Task: estimate the PBE result for VTaSiGe in #47.
Answer: calculated density 9.116 g/cc, mean nearest-neighbour distance 2.550 Å, lattice constant a 3.413 Å, b-axis length 4.600 Å, c lattice constant 7.719 Å and avg. NN distance at the V site (4 neighbors) 2.523 Å

Q: What does PET-MAD-S 1.6 (machine-learned potential) give for lithium nitrate in #167 (under uniaxial strain of +0.75% in the [11-20] direction)?
A: The V/N is 10 Å3/atom.

Q: What does r2SCAN+D3(BJ) give for PtSTe in #160?
A: The calculated density is 9.067 g/cc, the mean nearest-neighbour distance is 2.582 Å, the lattice constant a is 3.760 Å, the c lattice constant is 15.92 Å and the avg. NN distance at the Pt site (6 neighbors) is 2.591 Å.

Task: estimate the MACE-MPA-0 (machine-learned potential) result for MnCo3PbGa3 in R3 (remark: doubtful: it relaxed to a cell whose proportions differ from the given one's by over 8%).
Answer: G_VRH 35.03 GPa, isotropic Young's modulus in the Voigt–Reuss–Hill (VRH) scheme 94.64 GPa, elastic stiffness coefficient c11 142.6 GPa, elastic stiffness coefficient c12 81.56 GPa, elastic stiffness coefficient c13 87.21 GPa and elastic stiffness coefficient c33 157.8 GPa